[HSE06 (relaxed in HSE06)] interstitial hydrogen in amorphous gallium zinc oxide (Ga:Zn = 1:1), 162-atom cell, configuration 5, Fermi energy at the conduction band edge, ½H2 reference (remark: a learned potential made the glass; the activation energy is too high, to judge by measurements): E_f + Em (lowest formation energy, long-range migration barrier), q = +1 = 0.73 eV
[r2SCAN] interstitial hydrogen in amorphous indium hafnium oxide (In:Hf = 5:1), 155-atom cell, configuration 5, Fermi energy at the conduction band edge, ½H2 reference (remark: a learned potential made the glass; the activation energy is too high, to judge by measurements on In-Ga-Zn oxides): E_f + Em (lowest formation energy, long-range migration barrier), q = +1 = 0.07 eV
[r2SCAN] a-Ga2O3:H_i, 180-atom cell, configuration 4, Fermi energy at the conduction band edge, ½H2 reference (remark: a learned potential made the glass; the activation energy is too high, to judge by measurements): E_f + Em (lowest formation energy, long-range migration barrier), q = +1 = 0.89 eV
[HSE06] hydrogen interstitial (H_i) in a-InGaZnO4 quenched at a rate of 3 K/ps, 168-atom cell, configuration 6, Fermi energy at the conduction band edge, ½H2 reference (remark: a learned potential made the glass; the activation energy is too high, to judge by measurements): E_f + Em (lowest formation energy, long-range migration barrier), q = +1 = 0.06 eV
[HSE06 (relaxed in HSE06)] H_i in a-In-Ga-Zn-O (In:Ga:Zn = 1:1:4), 156-atom cell, configuration 4, Fermi energy at the conduction band edge, ½H2 reference (remark: a learned potential made the glass; the activation energy is too high, to judge by measurements): E_f + Em (lowest formation energy, long-range migration barrier), q = +1 = 0.25 eV
[r2SCAN] interstitial H in amorphous In-Ga-Zn oxide (In:Ga:Zn = 2:1:2), 161-atom sample no. 2, Fermi level at the conduction band minimum, against ½H2 (remark: a learned potential made the glass; the activation energy is too high, to judge by measurements): E_f + Em (lowest formation energy, long-range migration barrier), q = +1 = -0.03 eV
[DD-PBE0] interstitial hydrogen in amorphous tin zinc oxide (Sn:Zn = 1:1), 155-atom cell, configuration 5, Fermi energy at the conduction band edge, ½H2 reference (remark: a learned potential made the glass; the activation energy is too high, to judge by measurements on In-Ga-Zn oxides): E_f + Em (lowest formation energy, long-range migration barrier), q = +1 = 0.47 eV
[r2SCAN] interstitial H in amorphous Sn-Zn oxide (Sn:Zn = 1:2), 154-atom sample no. 1, Fermi level at the conduction band minimum, against ½H2 (remark: a learned potential made the glass; the activation energy is too high, to judge by measurements on In-Ga-Zn oxides): E_f + Em (lowest formation energy, long-range migration barrier), q = +1 = -0.14 eV